{"formula": "M-yttrium orthotantalate", "case": "Ge_Ta defect, substituted fraction x = 1/4", "xc": "PBEsol", "substitution energy [eV]": 6.40}
{"formula": "BaSrIn", "sg": "F-43m, cubic", "xc": "HSE06", "density of states within about 0.2 eV of the Fermi level [states/eV per atom]": 1.312, "mean Fermi velocity [10⁵ m/s]": 2.122}
{"formula": "lanarkite-type lead oxymolybdate", "case": "F_O defect (site 3 of 4), substituted fraction x = 1/20", "xc": "LDA", "remark": "doubtful: differences from other cells or methods may come from unequal k-meshes, smearings or other settings", "largest spin moment on one atom [μB]": 0.775}
{"formula": "Ni12AlAs3", "sg": "P4/mmm", "xc": "HISS", "density of states within about 0.4 eV of the Fermi level [states/eV per atom]": 0.389}
{"formula": "rhombohedral BiFeO3", "sg": "R3c", "xc": "LDA", "computed widest gap near the Fermi level [eV]": 0.615, "computed gap between filled and empty levels [eV]": 0.615}
{"formula": "Mg2CdHgTe2Se2", "sg": "P1, triclinic", "xc": "HLE17", "electron effective mass [m_e]": 0.19}
{"formula": "ZrTi3Ni8", "sg": "Immm, orthorhombic", "xc": "PET-OMat-S (machine-learned potential)", "shear modulus (Hill average) [GPa]": 42.27, "Young's modulus (Hill average) [GPa]": 116.7, "highest zone-centre vibration of the computed cell [cm⁻¹]": 272.1, "Poisson's ratio (Hill average)": 0.380, "longitudinal speed of sound in a polycrystal [km/s]": 5.390, "transverse speed of sound in a polycrystal [km/s]": 2.370}
{"formula": "SrMg2O3", "sg": "Immm, orthorhombic", "case": "(010) slab, slab thickness = 6.2 Å", "xc": "MVS", "electron affinity [eV]": 1.16}
{"formula": "MgZn2O3", "sg": "P-3m1, trigonal", "case": "(11-20) slab, slab thickness = 7.5 Å", "xc": "HSE06", "ionization potential [eV]": 5.65}
{"formula": "Sb2Si2O7", "sg": "C2/m, monoclinic", "xc": "PBEsol", "remark": "doubtful: it relaxed to a cell whose proportions differ from the given one's by over 8%", "static dielectric constant": 21.4}
{"formula": "AuInSb", "sg": "P3m1, trigonal", "case": "(11-20) slab, slab thickness = 10.1 Å", "xc": "SOGGA", "computed band gap [eV]": 0.00}
{"formula": "HfCrAl4", "sg": "Pmma, orthorhombic", "xc": "PBEsol", "remark": "without LO-TO splitting", "highest zone-center phonon [cm-1]": 474}